Computed values

PBE0-D3(BJ)//ωB97X-D3(BJ) run on gas-phase reaction Hf(CH3)2Cp2 + C6H5OH → Hf(OC6H5)(CH3)Cp2 + CH4, second reactant: a molecular model of a phenolic hydroxyl; surface modeled: an oxidised carbon mask, or a resist (remark: not checked against measurements) finished: activation enthalpy at 298 K (from separated reactants, singlet path) = 18.4 kJ/mol
ωB97M-V//ωB97X-D3(BJ) run on the gas-phase ligand exchange SiCl(CH3)3 + Zn(C2H5)2 → Si(CH2CH3)(CH3)3 + Zn(C2H5)Cl (remark: not checked against measurements) finished: activation enthalpy at 298 K (from separated reactants, singlet path) = 125.0 kJ/mol
PBE0-D3(BJ) run on gas-phase reaction In(NEt2) → InH + EtN=CHMe (remark: not checked against measurements; the saddle lies below the separated products) finished: activation enthalpy at 298 K (one step) = 118.0 kJ/mol, activation entropy at 298 K and 1 bar (one step) = 12 J/(mol K)
PBE0-D3(BJ) run on the gas-phase reaction Rh(iPr-amd)(cod) + NH3 → Rh(NH2)(cod) + HiPr-amd, cod: 1,5-cyclooctadiene, iPr-amd: N,N'-diisopropylacetamidinato (remark: not checked against measurements; the saddle lies below the separated products; the barrier from the reactants' complex may be much higher) finished: activation enthalpy at 298 K (one step, from separated reactants) = 0.6 kJ/mol, activation entropy at 298 K and 1 bar (one step, from separated reactants) = -168 J/(mol K)
ωB97M-V//ωB97X-D3(BJ) run on gas-phase abstraction Ru(dmbd)(CO)3 + H → Ru(CH3C(CH2)C(CH2)CH2)(CO)3 + H2, dmbd: 2,3-dimethylbutadiene (remark: this method missed its lab check on activation energies) finished: activation enthalpy at 298 K (from separated reactants, doublet path) = 31.9 kJ/mol
CCSD(T)//PBE0-D3(BJ) run on the gas-phase reaction SiH2(NMe2)2 → Si(NMe2)2 + H2 (remark: the same calculation in ωB97M-V missed its lab check) finished: activation enthalpy at 298 K (one step) = 301.5 kJ/mol
r2SCAN-D4//PBE0-D3(BJ) run on gas-phase reaction GaCl2(NiPr2) → GaCl2(NHiPr) + propene (remark: not checked against measurements) finished: activation enthalpy at 298 K (one step) = 267.5 kJ/mol
CCSD(T)//PBE0-D3(BJ) run on the gas-phase reaction SiI3N(CH3)2 → SiIN(CH3)2 + I2 (remark: the same calculation in ωB97M-V missed its lab check on main-group barriers) finished: activation enthalpy at 298 K (one step) = 273.3 kJ/mol
PBE0-D3(BJ)//ωB97X-D3(BJ) run on the gas-phase insertion SiHCl3 + SiH2 → SiH2ClSiHCl2 (remark: the same calculation in ωB97M-V missed its lab check on activation energies) finished: activation enthalpy at 298 K (from separated reactants, singlet path) = -41.1 kJ/mol
PBE0-D3(BJ)//ωB97X-D3(BJ) run on gas-phase reaction SiCl3(CH2CH2CH3) + Si(NH2)(OSiH3)3 → Si(OSiH3)3(NHSiCl2(CH2CH2CH3)) + HCl, second reactant: a molecular model of an amino group on oxide; surface modeled: silicon oxynitride (remark: not checked against measurements) finished: activation enthalpy at 298 K (from separated reactants, singlet path) = 41.7 kJ/mol
r2SCAN-D4//PBE0-D3(BJ) run on gas-phase reaction Hf(OiPr)4 → Hf(OH)(OiPr)3 + propene (remark: not checked against measurements) finished: activation enthalpy at 298 K (one step) = 244.4 kJ/mol
ωB97M-V//ωB97X-D3(BJ) run on the gas-phase reaction Si(CH3)3(NHSi(CH3)3) + cyclo[CH2SiH2CH2SiH2] → Si(CH3)3(CH2SiH2CH2SiH2NHSi(CH3)3), second reactant: a molecular model of a carbosilane ring of two Si; surface modeled: a low-k organosilicate (remark: not checked against measurements) finished: activation enthalpy at 298 K (from separated reactants, singlet path) = 155.8 kJ/mol
ωB97M(2)//PBE0-D3(BJ) run on gas-phase reaction SiH3(NEt2) → SiH4 + EtN=CHMe (remark: not checked against measurements) finished: activation enthalpy at 298 K (one step) = 303.5 kJ/mol
r2SCAN-D4//ωB97X-D3(BJ) run on the gas-phase silylation HfCl4 + SiHCl3 → Hf(SiCl3)Cl3 + HCl (remark: not checked against measurements; the saddle lies below the separated products) finished: activation enthalpy at 298 K (from separated reactants, singlet path) = 184.1 kJ/mol
PW6B95-D3(BJ)//ωB97X-D3(BJ) run on gas-phase abstraction TiCpCl3 + H → TiCpCl2 + HCl (remark: the same calculation in ωB97M-V missed its lab check on activation energies) finished: activation enthalpy at 298 K (from separated reactants, doublet path) = 16.0 kJ/mol
PW6B95-D3(BJ)//ωB97X-D3(BJ) run on gas-phase ligand exchange Si(CH3)3(N(CH3)2) + BH3 → SiH(CH3)3 + BH2N(CH3)2 (remark: not checked against measurements) finished: activation enthalpy at 298 K (from separated reactants, singlet path) = -44.7 kJ/mol
r2SCAN-D4//PBE0-D3(BJ) run on gas-phase reaction Se(tBu)2 → SeH(tBu) + Me2C=CH2 (remark: not checked against measurements) finished: activation enthalpy at 298 K (one step) = 181.8 kJ/mol
r2SCAN-D4//PBE0-D3(BJ) run on gas-phase reaction HMe-amd → CH3NCCH2 + CH3NH2, HMe-amd: N,N'-dimethylacetamidine (remark: the same calculation in ωB97M-V missed its lab check on main-group barriers) finished: activation enthalpy at 298 K (one step) = 297.8 kJ/mol
ωB97M(2)//PBE0-D3(BJ) run on gas-phase reaction Si(OMe)3(OEt) → Si(OH)(OMe)3 + C2H4 (remark: not checked against measurements) finished: activation enthalpy at 298 K (one step) = 261.5 kJ/mol
PBE0-D3(BJ) run on the gas-phase reaction HfCl4 + NH3 → HfCl3(NH2) + HCl (remark: not checked against measurements; the saddle lies below the separated products; the barrier from the reactants' complex may be much higher) finished: activation enthalpy at 298 K (one step, from separated reactants) = 64.3 kJ/mol, activation entropy at 298 K and 1 bar (one step, from separated reactants) = -131 J/(mol K)
r2SCAN-D4//PBE0-D3(BJ) run on gas-phase reaction Ti(OMe)4 + SiH4 → TiH(OMe)3 + SiH3(OMe) (remark: not checked against measurements; the saddle lies below the separated products; a lower saddle may have been missed) finished: activation enthalpy at 298 K (one step, from separated reactants) = 45.5 kJ/mol
PW6B95-D3(BJ)//ωB97X-D3(BJ) run on the gas-phase abstraction Ir(EtCp)(chd) + CH3 → Ir(cyclo[CH2CHCHCHCHCH])(EtCp) + CH4, chd: 1,3-cyclohexadiene (remark: the same calculation in ωB97M-V missed its lab check on activation energies) finished: activation enthalpy at 298 K (from separated reactants, doublet path) = 22.2 kJ/mol
CCSD(T)//PBE0-D3(BJ) run on the gas-phase reaction SiCl3(OiPr) → SiHCl3 + Me2CO (remark: not checked against measurements) finished: activation enthalpy at 298 K (one step) = 299.0 kJ/mol
ωB97M-V run on gas-phase reaction Mo(O)Et4 → Mo(O)HEt3 + C2H4 (remark: not checked against measurements) finished: activation enthalpy at 298 K (one step) = 94.1 kJ/mol, Gibbs energy of activation at 298 K and 1 bar (one step) = 98 kJ/mol, Gibbs energy of activation at 500 K and 1 bar (one step) = 101 kJ/mol, Gibbs energy of activation at 700 K and 1 bar (one step) = 104 kJ/mol, activation entropy at 298 K and 1 bar (one step) = -13 J/(mol K)
PBE0-D3(BJ)//ωB97X-D3(BJ) run on gas-phase conversion of TaF5 to Ta(SiH3)F4 via silylation by SiH4 with release of HF (remark: not checked against measurements) finished: activation enthalpy at 298 K (from separated reactants, singlet path) = 167.8 kJ/mol
CCSD(T)//ωB97X-D3(BJ) run on the gas-phase silylation SnCl4 + SiHCl3 → Sn(SiCl3)Cl3 + HCl (remark: not checked against measurements; its basis overbinds saddles with such heavy atoms, so the barrier is probably too low) finished: activation enthalpy at 298 K (from separated reactants, singlet path) = 227.4 kJ/mol
r2SCAN-D4//ωB97X-D3(BJ) run on gas-phase ligand-exchange reaction TaCl5 + SiH2Cl2 → TaHCl4 + SiHCl3 (remark: not checked against measurements) finished: activation enthalpy at 298 K (from separated reactants, singlet path) = 64.7 kJ/mol
PBE0-D3(BJ)//ωB97X-D3(BJ) run on gas-phase ligand-exchange reaction Si(CH3)4 + AlH3 → SiH(CH3)3 + AlH2(CH3) (remark: not checked against measurements) finished: activation enthalpy at 298 K (from separated reactants, singlet path) = 76.2 kJ/mol
ωB97M-V//ωB97X-D3(BJ) run on gas-phase conversion of HfF4 to Hf(SiH3)F3 via silylation by Si2H6 with release of SiH3F (remark: not checked against measurements) finished: activation enthalpy at 298 K (from separated reactants, singlet path) = 132.3 kJ/mol
r2SCAN-D4//PBE0-D3(BJ) run on gas-phase reaction Te(tBu)2 + HF → Te(tBu)F + isobutane (remark: not checked against measurements; the barrier from the reactants' complex may be much higher) finished: activation enthalpy at 298 K (one step, from separated reactants) = 167.9 kJ/mol
r2SCAN-D4//ωB97X-D3(BJ) run on gas-phase conversion of SiH3N(CH3)2 to CH3N(CH3)SiH2SiHCl2 via silylation by SiH2Cl2 with release of H2 (remark: not checked against measurements) finished: activation enthalpy at 298 K (from separated reactants, singlet path) = 189.7 kJ/mol
r2SCAN-D4//ωB97X-D3(BJ) (ωB97X-V for some structures) run on gas-phase silylation Ni(acac)2 + SiH4 → Ni(SiH3)(acac) + Hacac, Hacac: acetylacetone (enol), acac: acetylacetonate (remark: not checked against measurements; the saddle lies below the separated products; a ground state's spin is unsure) finished: activation enthalpy at 298 K (from separated reactants, triplet path) = 111.7 kJ/mol